DFT results

| Crystal | Space group | Case | Functional | Remark | Result | experiment |
|---|---|---|---|---|---|---|
| ordered AlSb₀.₅As₀.₅ | I4̄2d, #122 | - | r²SCAN+rVV10 | - | computed bandgap energy 1.5 eV | - |
| Ba3CrO6 | R-3 | - | r2SCAN | - | computed minimum direct band gap 1.02 eV | - |
| Hf1 Mo1 N2 | Pnma, #62 | - | r2SCAN | - | modulus of elasticity in shear 174 GPa; Young's modulus of elasticity 439 GPa | - |
| Ba1 La1 O6 Ru1 Zn1 | P1, #1 | (11̄0) slab | r2SCAN | may be polar | surface energy 1.2 J/m^2 | - |
| O3 Sn2 | R3̄, #148 | - | HSE06 | - | V/N 19 Å³ per atom | - |
| Co | Fm-3m | (211) surface | r2SCAN | - | E_vac − E_F 4.6 eV | Co (fcc, Fm-3m): work function = 5 eV |
| monoclinic CuO | C2/c | - | r²SCAN+U | - | largest atomic magnetic moment 0.64 μB; magnetic polarization J 0.00 T | ordered moment = 0.65 μB (for Cu) |
| H10 N4 Ni1 O8 S2 | P1̄, #2 | - | r²SCAN+rVV10 | - | largest atomic magnetic moment 1.67 μB; magnetic polarization J 0.00 T; ferromagnetic stabilization energy relative to the lowest competing magnetic order -3 meV per magnetic atom | - |
| Hg1 O6 Pd1 Te1 | P3̄1c, #163 | - | HSE06 | - | computed minimum direct band gap 2.91 eV | - |
| Ba3 Mn1 N3 | P6₃/m, #176 | (101̄2) slab | r2SCAN | - | surface energy 0.6 J/m^2 | - |
| Ca2 Ga1 N4 Sb1 | Pmn2₁, #31 | - | HSE06 | - | computed minimum direct band gap 2.15 eV | - |
| Ag1 F5 Fe1 | C2/c, #15 | - | r²SCANh | - | largest atomic magnetic moment 4.01 μB; magnetic polarization J 0.00 T; ferromagnetic stabilization energy relative to the lowest competing magnetic order -135 meV per magnetic atom | - |